{"compound": "isolated slab with 6 metal-atom layers built from bulk antipolar Pbca ZrO2 in the (001) orientation", "system": "indexed with a = 10.1 Å, b = 5.3 Å, c = 5.1 Å, clean slab biaxially strained by -3%", "method": "one-shot HSE06 on r2SCAN+rVV10 orbitals and geometries", "remark": "not checked against measurements; it may have no barrier to the lower form; only metastable", "γ_surf (mean of both faces, relative to the equally strained crystal) [J m-2]": 1.67, "relative energy (unstrained monoclinic P21/c bulk taken as zero) [meV per cation]": 573.5}
{"compound": "aqueous species Ba(C3H2O4)(OH)(H2O)5⁻", "system": "distorted capped trigonal prismatic, singlet, ligand bound by 1 carboxyl O; ligand, in any protonation state: malonate", "method": "B3LYP-D4/C-PCM with no outer waters", "Ba–O(carboxyl) bond length [angstrom]": 2.769, "Ba–O(hydroxo) bond length [angstrom]": 2.544, "r_min(Ba–O_water) [angstrom]": 2.820, "longest Ba–OH2 bond length [angstrom]": 2.865}
{"compound": "gas-phase dissociative electron attachment e⁻ + Al(CH2SiMe3)Cl2 → Al(CH2SiMe3)Cl + Cl⁻", "method": "CCSD(T)//ωB97X-D3(BJ)", "remark": "not checked against measurements", "thermodynamic threshold energy at 0 K [eV]": 1.58}
{"compound": "adsorption structure of WF6 on bare, non-hydroxylated β-Si3N4(10-10)", "system": "undissociated, 0.76 molecules/nm²", "method": "r2SCAN+rVV10", "remark": "the gap nearly closes, so it's sensitive to the cell and method; at best metastable, as a reacted form is lower in r2SCAN+rVV10; a bond of the surface opens", "min. d(F–Si), adsorbate F to surface Si [angstrom]": 1.71, "largest change in W–F bond distance upon adsorption [angstrom]": 0.298}
{"compound": "interstitial H in amorphous In-Ge oxide (In:Ge = 5:1)", "system": "mean over sites", "method": "HSE06 + transition-state theory with r2SCAN prefactors", "remark": "a learned potential made the glass; not checked against measurements; leaves out hops that are too fast for the theory, which lowers the mean", "order of magnitude (log10) of the per-second rate at which the proton moves to another O by its lowest-barrier hop at 400 °C, charge state +1": 8.7}
{"compound": "Pt(CH3O)F5 + CH3OH → Pt(CH3O)2F4 + HF (gas-phase protonolysis)", "method": "r2SCAN-D4//ωB97X-D3(BJ)", "remark": "the same calculation in ωB97M-V missed its lab check on activation energies; a species has a lower, rearranged form; one step's saddle wasn't found in DFT; strong spin-orbit coupling is left out", "H(TS) − H(separated reactants) at 298 K for triplet step 2 of 2 [kJ/mol]": 31.2}
{"compound": "an extra Mn atom in fluorosilicate glass (SiOF) with 7% F", "system": "mean over cells' lowest sites", "method": "HSE06 on r2SCAN geometries", "remark": "not checked against measurements; the glass is a bond-switching model", "(+2/+1) thermodynamic transition level above the valence band edge [eV]": 4.03, "(+1/0) thermodynamic transition level above the valence band edge [eV]": 4.26}
{"compound": "amorphous InGaZnO4", "system": "O atom (bonded to 3 Ga; 3.62 Å from the defect) at an O vacancy holding one H (charge -1; as H on metal; the missing O was bonded to 1 In and 2 Ga; nearest metals Ga at 1.7 Å, Ga at 1.8 Å, In at 2.4 Å, Zn at 2.8 Å and Zn at 3.2 Å)", "method": "DFT (r2SCAN)", "remark": "not checked against measurements; a learned potential made the glass; metals trap two of the electrons, and in HSE06 such forms are almost never as stable as charge +1; without the cell's charged background, about 0.2 eV higher per unit of positive charge; with the core hole its sign may differ", "initial-state O 1s core-level binding energy shift relative to the O average in the defect-free film [eV]": -0.03, "change in the atom's initial-state O 1s binding energy on introducing the defect [eV]": -0.11}
{"compound": "monolayer SiGeSeTe adopting the SnS structure, with Si and Se located above Ge and Te", "system": "with the off-centring along the diagonal, lattice relaxed independently", "method": "DFT (PBEsol)", "remark": "not checked against measurements; the gap closes away from the polar form, so it's sensitive to the k-mesh; the gap closes, so it's sensitive to the k-mesh", "energy relative to the polar phase [meV per 4-atom cell]": 20.80}
{"compound": "Al(CH3)2Cl(ad) → Al(CH3)2(ad) + Cl(ad) on Al/Rh-terminated RhAl(110) precovered with 15.8 × 10¹⁴ Al atoms/cm²", "system": "lateral cell area: 1.01 nm²", "method": "harmonic transition-state theory on RPBE//rev-vdW-DF2", "remark": "the surface itself rearranges; may be too fast, as any rise to the separated fragments isn't counted", "base-10 logarithm of the forward reaction rate constant in s⁻¹ at 200 °C": 11.2, "base-10 logarithm of the forward reaction rate constant in s⁻¹ at 300 °C": 11.5, "base-10 logarithm of the forward reaction rate constant in s⁻¹ at 400 °C": 11.8, "log10 of the reactive uptake coefficient per gas-surface collision at T = 300 °C": -2.3}
{"compound": "otherwise clean GaN(10-10), strained by −1.5% in its plane", "system": "reaction H* + H* → H2(g) (recombinative desorption) at two bonded surface atoms (Ga-H and N-H), 1.28 nm² cell", "method": "r2SCAN+rVV10", "remark": "not checked against measurements", "overall reaction energy, products separated [eV]": 1.98, "ΔE_rxn (adsorbed products, before desorption) [eV]": 1.80, "ΔE_des of the gaseous product [eV]": 0.18}
{"compound": "Mg/Zr co-doped rocksalt Al0.75Sc0.25N with 8.33% Mg and 8.33% Zr on the cation sites", "system": "fully relaxed, single Al28Sc12Zr4Mg4N48 SQS", "method": "HSE06 on r2SCAN+rVV10 geometries", "remark": "this method missed its lab check", "theoretical energy gap (counting any defect levels) [eV]": 2.24}
{"compound": "α-cristobalite SiO2(101) with 4.9 single silanols per nm²", "system": "band of the bend of OH bonded to Si (mixed with the Si-O stretch of OH bonded to Si; motion of the slab's own bonds; the higher in wavenumber of 2 such; one mode per cell) at the reacting site after the step O-HfCl3* + H2O2 → O-HfCl2(OOH)* + HCl (earlier: HfCl4 binds at O-H and loses Cl as HCl), 1.6 nm² cell", "method": "HSE06-D3(BJ)", "remark": "such values missed their lab check in r2SCAN+rVV10; the product may have lower forms", "harm. freq. [cm-1]": 982}
{"compound": "H-terminated Si(111) (one H per top Si atom) with 3.5 HCl per nm² adsorbed", "system": "removal of one surface atom as SiCl4(g), A = 1.15 nm² per surface cell", "method": "HSE06//r2SCAN+rVV10", "remark": "not checked against measurements; a rebuilt layer, which a real surface needn't reach; an upper bound; its electronic state is in doubt", "energy cost of removal at the easiest site found, with any ligands abstracted from the surface [eV]": 4.37}
{"compound": "a free-standing (0001) film of 2 cation layers cut from wurtzite (P63mc) AlN", "system": "2×2 cell, with 3 × (OH⁻ added on the positive face and H⁺ added on the negative face) per 33 Å² cell", "method": "r2SCAN on r2SCAN+rVV10 geometries", "remark": "not checked against measurements; it may have no barrier to the lower form; sensitive to the arrangement of H; only metastable", "vacuum level of the positively polarized surface relative to the negatively polarized surface [eV]": 2.14}
{"compound": "ordered In0.25Al0.75As", "space_group": "P-43m, cubic", "system": "sodium dopant on an indium site, chemically ordered alloy", "method": "DD-RSH-CAM", "remark": "a further charge may be stable", "highest stable charge state [e]": 0.00, "lowest charge state that is stable [e]": -2}